DFT results

water-induced Si–O bond rupture in a low-κ organosilicate modeled as a Si(OSiH3)2(CH3)-OSiH3 cluster in aqueous solution, 3 further explicit waters, in pure water, associative path
functional: ωB97M-V/C-PCM//B3LYP-D4
remark: this method missed its lab check; the change with temperature is unreliable
log₁₀(k_TST/s⁻¹) per bond (pure H₂O, 80 °C): -7.1
log₁₀(k_TST/s⁻¹) per bond (pure H₂O, 160 °C): -5.3